Computed values

compound & symmetry & functional & ΔE$_{f}$ [eV atom⁻¹] & measured \\
\hline
CrGeO$_{4}$ & Pmn2$_{1}$, No. 31 & r²SCAN+U & -2.0 & - \\
NiFe$_{5}$O$_{8}$ & R-3m, No. 166 & r²SCAN+U & -1.6 & - \\
Ag2ZrS3 & P31m & HSEsol & -0.9 & - \\
CuScSnSe$_{3}$ & Cmcm, No. 63 & r²SCAN & -1.0 & - \\
MgZnTi2O6 & R-3 & r²SCAN & -2.9 & - \\
AlSbCl$_{8}$ & Cmcm, No. 63 & r²SCAN+D4 & -1.2 & - \\
AlGe$_{2}$O$_{5}$(OH) & P-1, No. 2 & r²SCAN & -2.1 & - \\
Sc$_{2}$RuSi & Fm-3m, No. 225 & PBE & -0.6 & - \\
perovskite DyVO$_{3}$ & - & r²SCAN+U & -3.3 & - \\
LiMgB & P63/mmc & r²SCAN & -0.1 & - \\
Ba3Ag2C6S4 & R32 & r²SCAN+rVV10 & -0.9 & - \\
Na2ZrCl6 & R-3 & HSE06+D3 & -2.1 & Na2ZrCl6 (P-3m1): formation enthalpy -1835 kJ/mol (298 K) \\
LiBO$_{2}$ & P4$_{1}$2$_{1}$2, No. 92 & r²SCAN & -2.5 & LiBO2 (P21/c): formation enthalpy -1032.2 kJ/mol (298.15 K) \\
AgHgSCl & Pmma, No. 51 & r²SCAN+rVV10 & -0.5 & - \\
LiSmS$_{2}$ & P6$_{3}$mc, No. 186 & vdW-DF-cx & -1.9 & - \\
KMgAlH$_{6}$ & I4/mmm, No. 139 & r²SCAN & -0.2 & - \\
Ag$_{2}$SnGeSe$_{4}$ & I222, No. 23 & r²SCAN+rVV10 & -0.2 & - \\
LiNiRhCl6 & R3 & r²SCAN & -1.2 & - \\
CeLu2Sc2Al5 & R-3m & r²SCAN & -0.4 & - \\
MnCo$_{2}$ & Cmmm, No. 65 & r²SCAN & -0.2 & - \\
YRhB & P-6m2, No. 187 & r²SCAN & -0.6 & - \\
Sr$_{2}$Os$_{3}$B$_{5}$ & C2, No. 5 & PBE & -0.3 & - \\
KZnP & P6$_{3}$/mmc, No. 194 & PBE & -0.5 & - \\
Y$_{3}$AlI$_{3}$ & P-31m, No. 162 & r²SCAN & -1.0 & - \\